First-principles data

DFT (r2SCAN) predicts that monoclinic Ba2NpO10P2 (space group C2/m) has a me* along b of 3.6 m_0. DFT (r2SCAN) gives orthorhombic Al4Cu2Sc5 (space group Pbam) an Im ε_inter at ħω = 0.5 eV of 49, an Im ε_inter at ħω = 0.75 eV of 42, an Im ε_inter at ħω = 1 eV of 35, an Im ε_inter at ħω = 1.25 eV of 31, an Im ε_inter at ħω = 1.5 eV of 26 and an Im ε_inter at ħω = 2 eV of 21.